Computed values

With r2SCAN meta-GGA, we obtain for an In atom (bonded to 5 O; to 6 O without the defect; 2.37 Å from the defect) at an O vacancy (charge +2; the missing O was bonded to 3 In and 1 Zn; nearest metals In at 2.2 Å, In at 2.4 Å, Zn at 2.7 Å, In at 2.7 Å and Zn at 2.9 Å) in amorphous InGaZnO_x (In/Ga/Zn molar ratio 3/1/1) (remark: such values missed their lab check, which had only other elements; a learned potential made the glass) a ¹¹⁵In quadrupolar coupling constant C_Q of -122 MHz and a η (EFG) of 0.61.

Calculations on gaseous GeH2(OMe)2 (name: dimethoxygermane) with binary-encounter-Bethe (BEB) theory on G0W0 levels//ωB97X-D3(BJ) (remark: this method missed its lab check) yield a maximum total electron-impact ionization cross section of 13.5 Å².